First-principles data

V₃S₄ (No. 12), (010) slab, 4.8 Å thick | PBEsol (remark: not the ground state) | density of states within about 0.2 eV of the Fermi level 0.608 states/eV per atom | spin polarisation near the Fermi level 8.43 % | largest spin moment on one atom 1.521 μB
SrAgBiSe3 (P21/m), (010) surface, 10.4 Å film | PBEsol | ionization energy 5.45 eV
Ta₃Mo₅ (No. 107) | r2SCAN | density of states within about 0.2 eV of the Fermi level 0.473 states/eV per atom
LaSc₅Zn₄ (No. 123), (110) slab, 4.7 Å thick | PBEsol | work function 3.54 eV
In₂HgTe₂ (No. 2), Pb_{In} (next to 2 Hg and 4 Te), on 1 of 12 sublattice sites | LDA | density of states within about 0.4 eV of the Fermi level 0.353 states/eV per atom
Zr3Ti2Ir3 (P63/mcm), neutral Ir vacancy, 32-atom cell, from the pure elements | r2SCAN+SOC (remark: doubtful: it includes the strain energy of another functional's geometry) | formation energy 3.78 eV
6H-perovskite NaBa₃Ru₂O₉, Mn_{Ru}, on 1 of 4 sublattice sites | PBEsol+DMFT (remark: not the ground state) | largest lasting moment of a d shell in the paramagnet 2.684 μB | largest instantaneous moment of a d shell 2.969 μB
YMnSiN (No. 129) | LDA | computed band gap 0.00 eV
SrAg₂GaGe (No. 107), Pb_{Ag}, on 1 of 10 sublattice sites | r2SCAN+SOC (remark: doubtful: it includes the strain energy of another functional's geometry) | substitution energy 0.11 eV
Na₃Tl₂Br₅ (No. 12) | r2SCAN | electron effective mass 0.79 electron masses
La₂AuAl₇ (No. 99), Ga_{Al} (site 2 of 5), on 1 of 28 sublattice sites | PBEsol | substitution energy -0.41 eV
FeSi (No. 221), Mn_{Fe}, on 1 of 16 sublattice sites | r2SCAN | lattice constant a 2.727 Å | mean distance from the doped site to its 8 nearest neighbours 2.349 Å | change in volume per atom -0.061 %
Sc₄AsS₃ (No. 139), (100) slab, 5.2 Å thick | HSE06 | computed band gap 0.00 eV
NiSe (No. 166) | rVV10 | density of states within about 0.4 eV of the Fermi level 0.850 states/eV per atom
Ca₄Au₃Sb (No. 139) | LDA (remark: doubtful) | density of states within about 0.4 eV of the Fermi level 0.461 states/eV per atom
Ge3Si7C2 (P3m1), neutral Ge vacancy (next to 4 Si), 48-atom cell | GFN1-xTB (tight binding) | density of states within about 0.4 eV of the Fermi level 0.209 states/eV per atom
Rh2ZnB (P21/m) | PBEsol | volume 11.7 Å³ per atom
MgYSc₄Se₈ (No. 160), neutral V_{Se} (next to 4 Sc), relative to the pure elements, supercell of 28 atoms | PBEsol | formation energy 4.32 eV
TaCo₃ (No. 139), Ni_{Co} (site 3 of 3), on 1 of 24 sublattice sites | LDA | density of states within about 0.4 eV of the Fermi level 1.308 states/eV per atom
Y₄Rh₃Au (No. 123), neutral Au_{Rh} (site 1 of 2), supercell size: 32 atoms | r2SCAN | mean outward shift of the defect site's first shell of neighbours 0.047 Å | largest shift of a host atom 0.048 Å
Ti₂Pd₃Au₄ (No. 12) | HSE12 | density of states within about 0.4 eV of the Fermi level 0.278 states/eV per atom
CaFeCoC₂ (No. 119) | MACE-MPA-0 (machine-learned potential) | formation energy -0.12 eV per atom
pilsenite (Bi₄Te₃), Cd_{Bi} (3-fold site), on 1 of 16 sublattice sites | PBEsol | substitution energy 0.91 eV
InGaAl3P5 (Imm2), (100) surface, 3.9 Å film | optPBE-vdW | electron affinity 3.86 eV
ilmenite NiTiO3 (R-3), Ag substituting for Ni, 1 in 8 | r2SCAN (remark: not the ground state) | computed widest gap near the Fermi level 1.837 eV | computed gap between filled and empty levels 0.000 eV
Ba4As (R-3m), Sr substituting for Ba (12-fold site), 1 in 28 | r2SCAN+SOC (remark: doubtful: it includes the strain energy of another functional's geometry) | substitution energy -0.05 eV
Y₂ScAg (No. 123), Cd_{Sc}, on 1 of 8 sublattice sites | r2SCAN | density of states within about 0.4 eV of the Fermi level 1.306 states/eV per atom
Fr₃Bi (No. 225), Te_{Bi}, on 1 of 8 sublattice sites | PET-MAD-S 1.6 (machine-learned potential) | substitution energy -1.46 eV
Ti₂TaNbC₄ (No. 99), Hf_{Ti} (site 1 of 2), on 1 of 8 sublattice sites | HSE06 | density of states within about 0.4 eV of the Fermi level 0.216 states/eV per atom
Zr₂TiS₄Se₂ (No. 8), sheet, thickness 1 layer | rVV10 | mean distance to the nearest neighbour 2.522 Å | height between the outermost atoms 3.108 Å | lattice constant a 3.669 Å | lattice constant b 9.700 Å
CsGaSe2 (C2/c) | LDA | hole mass (harmonic mean over directions) 1.624 m_e
Fe₂PVO₇, (010) film, ~8 Å thick ({11-20} of the parent hexagonal lattice), outermost O replaced by S | r2SCAN | ionization energy 5.53 eV